Calculations on a neutral Se antisite on the Te site in Sn2Se3Te [Pm, monoclinic] (24-atom host supercell) with r2SCAN+D3(BJ) yield a mean outward shift of the defect site's first shell of neighbours of -0.025 Å and a largest shift of a host atom of 0.046 Å. Calculations on the ZrMo4(100) surface [I4/m, tetragonal] (thickness t = 3.6 Å) with r2SCAN+rVV10 yield a surface energy of 3.05 J/m². With BEEF-vdW, we obtain for the Sc6As2S(010) surface [C2/m, monoclinic] (thickness t = 7.4 Å) (remark: doubtful: it includes the strain energy of another functional's geometry) a surface energy of 1.34 J/m². With HSE06, we obtain for the (010) surface of Ga3NPAs [Imm2] (3.7 Å film) a calculated band gap of 1.41 eV. With HISS, we obtain for a film with its surfaces parallel to the (100) planes of YSc2Sb3 (~8 Å slab cut parallel to the {110} planes of the cubic parent structure) a calculated band gap of 0.00 eV. Calculations on Zr2Ni2Sb [P4/mbm, tetragonal] with PBEsol yield a density of states within about 0.2 eV of the Fermi level of 0.500 states/eV per atom, a shear modulus (Hill average) of 59.13 GPa, a Young's modulus (Hill average) of 156.7 GPa, an elastic constant C11 of 236.8 GPa, an elastic constant C12 of 98.97 GPa and an elastic constant C13 of 122.2 GPa. Calculations on Ta2NbWRu2 [Cmmm] with PET-OMAD-S (machine-learned potential) yield a bulk modulus of 245 GPa. With r2SCAN, we obtain for a (001) film of RuInO4 (about 8 Å thick (on the ordered crystal's own axes)) (remark: not the ground state) a magnetic moment of 0.28 μB per atom.